Computed values

GLLB-SC gives the (010) surface of Ge2STe (space group Cm) (8.1 Å film) a calculated minimum direct energy gap of 1.865 eV.
rev-vdW-DF2 predicts that a sheet of GeSb2Se4 (space group R3m) (1 layer) has a mean distance to the closest neighbouring atom of 2.784 Å, a thickness between the outermost atoms of 10.54 Å and a lattice parameter a of 3.988 Å.
PBEsol+SOC predicts that a sheet of SnGeHf2O6 (remark: doubtful: it includes the strain energy of another functional's geometry) has an enthalpy of mixing from the two-dimensional end members SnHfO3 and GeHfO3 of the same structure type of -0.539 meV per atom.
r2SCAN meta-GGA predicts that the (11-20) surface of WC-type NbN (space group P-6m2) (5.9 Å film) (remark: doubtful: it includes the strain energy of another functional's geometry) has a surface energy of 3.10 J/m².
Experiment gives AlAs (F-43m) a formation enthalpy of -116.3 kJ/mol (zincblende, 300 K). DFT (PBEsol) predicts that AlAs (aluminum arsenide) has a heat of formation of -0.43 eV per atom.
PBE+D4 predicts that a neutral In vacancy (site 2 of 2) in ε-InSe (space group P-6m2) (32-atom cell) (remark: doubtful: the moment doesn't fit the electron count, so bands are partly filled on this k-mesh) has a total magnetization of the cell of 0.556 Bohr magnetons and a maximum local spin moment of 0.040 Bohr magnetons.
PBE+D4 predicts that a neutral Ga vacancy (V_Ga) (site 2 of 3) in trigonal ordered Ga0.75Al0.25As (space group P3m1) (32-atom supercell) (remark: doubtful: the moment doesn't fit the electron count, so bands are partly filled on this k-mesh) has a total magnetization of the cell of 0.856 Bohr magnetons and a maximum local spin moment of 0.164 Bohr magnetons.
HSEsol predicts that CuPt-ordered InP0.5As0.5 has a calculated band gap of 0.77 eV.